| Compound | System | Theory | Remark | Result |
|---|---|---|---|---|
| amorphous InGaZnO4 of low density (5.24 g/cm³) | O atom (neighbours Zn at 2.00 Å (which has 4 O), In at 2.04 Å (4 O), In at 2.08 Å (5 O)), defect-free, quenched sample 8, 1 eV broadening, energy scale calibrated to ZnO's measured peak | LAK with a full core hole on r2SCAN geometries | such values missed their lab check; a learned potential made the glass | rising-edge energy at 0.25 Mb in the O K-edge absorption spectrum 530.94 eV; E_centroid (O K-edge XAS, 528–548 eV) 538.31 eV; position of the 1st of 2 absorption peaks at the O K edge 532.6 eV; position of the 2nd of 2 oxygen K-edge absorption peaks 539.4 eV |
| non-crystalline Ga-Zn oxide of metal composition Ga:Zn = 5:1 | O atom (neighbours Ga at 1.81 Å (which has 4 O), Ga at 1.82 Å (4 O), Zn at 2.07 Å (4 O); 3.41 Å from the defect) at an O vacancy (charge 0; the missing O was bonded to 2 Ga and 1 Zn; nearest metals Ga at 1.2 Å, Ga at 1.6 Å, Zn at 2.5 Å, Ga at 3.1 Å and Ga at 3.3 Å), spectrum broadened by 1 eV, photon energies calibrated using the experimental ZnO peak | r2SCAN with a full core hole | such values missed their lab check; a learned potential made the glass | rising-edge energy at 0.25 Mb in the O K-edge absorption spectrum 532.47 eV; E_centroid (O K-edge XAS, 528–548 eV) 538.62 eV; X-ray energy at which the O K-edge absorption has its only peak 534.8 eV |
| amorphous In-Ga oxide (In:Ga = 1:5) | O atom (neighbours Ga at 1.85 Å (which has 4 O), Ga at 1.86 Å (4 O), In at 2.16 Å (5 O)), defect-free, quenched sample 2, 1 eV broadening, energy scale calibrated to ZnO's measured peak | r2SCAN with half a core hole | such values missed their lab check; a learned potential made the glass | rising-edge energy at 0.25 Mb in the O K-edge absorption spectrum 532.60 eV; E_centroid (O K-edge XAS, 528–548 eV) 539.09 eV; position of the 1st of 4 absorption peaks at the O K edge 534.8 eV; position of the 2nd of 4 oxygen K-edge absorption peaks 538.1 eV; photon energy at the 3rd of 4 O K-edge absorption maxima 541.2 eV; oxygen K-edge absorption peak energy (4th of 4 peaks) 546.2 eV |
| non-crystalline Ga-Zn oxide of metal composition Ga:Zn = 1:2 | O atom (neighbours Ga at 1.83 Å (which has 4 O), Zn at 1.94 Å (4 O), Zn at 2.01 Å (4 O)), quenched structure 6, no defects, broadening of 1 eV, energy axis shifted so the ZnO peak matches experiment | LAK with a full core hole on r2SCAN geometries | such values missed their lab check; a learned potential made the glass | rising-edge energy at 0.25 Mb in the O K-edge absorption spectrum 531.86 eV; E_centroid (O K-edge XAS, 528–548 eV) 538.55 eV; position of the 1st of 4 absorption peaks at the O K edge 534.1 eV; position of the 2nd of 4 oxygen K-edge absorption peaks 536.7 eV; photon energy at the 3rd of 4 O K-edge absorption maxima 540.7 eV; oxygen K-edge absorption peak energy (4th of 4 peaks) 546.1 eV |
| amorphous oxide with a metal composition of In:Ga:Zn = 2:3:1 | O atom (neighbours Ga at 1.83 Å (which has 4 O), Ga at 1.91 Å (5 O), Zn at 1.91 Å (4 O); 1.79 Å from the defect) at an O vacancy (charge +2; the missing O was bonded to 1 In, 1 Ga and 1 Zn; nearest metals Zn at 1.7 Å, Ga at 1.9 Å, In at 2.3 Å, Ga at 3.5 Å and Ga at 3.8 Å), spectrum broadened by 1 eV, photon energies calibrated using the experimental ZnO peak | LAK with a full core hole on r2SCAN geometries | such values missed their lab check; a learned potential made the glass | rising-edge energy at 0.25 Mb in the O K-edge absorption spectrum 532.21 eV; E_centroid (O K-edge XAS, 528–548 eV) 538.66 eV; position of the 1st of 3 absorption peaks at the O K edge 534.9 eV; position of the 2nd of 3 oxygen K-edge absorption peaks 538.0 eV; photon energy at the 3rd of 3 O K-edge absorption maxima 546.4 eV |
| amorphous In-Ga oxide (In:Ga = 2:1) | O atom (neighbours Ga at 1.88 Å (which has 5 O), In at 2.07 Å (5 O), In at 2.22 Å (6 O); 3.53 Å from the defect) at an O vacancy (charge +2; the missing O was bonded to 2 In and 1 Ga; nearest metals Ga at 2.6 Å, In at 2.6 Å, In at 2.8 Å, In at 3.2 Å and In at 3.4 Å), 1 eV broadening, energy scale calibrated to ZnO's measured peak | LAK with a full core hole on r2SCAN geometries | such values missed their lab check; a learned potential made the glass; includes a lasting rearrangement of the glass | rising-edge energy at 0.25 Mb in the O K-edge absorption spectrum 531.44 eV; E_centroid (O K-edge XAS, 528–548 eV) 538.40 eV; position of the 1st of 4 absorption peaks at the O K edge 533.6 eV; position of the 2nd of 4 oxygen K-edge absorption peaks 536.7 eV; photon energy at the 3rd of 4 O K-edge absorption maxima 539.0 eV; oxygen K-edge absorption peak energy (4th of 4 peaks) 546.7 eV |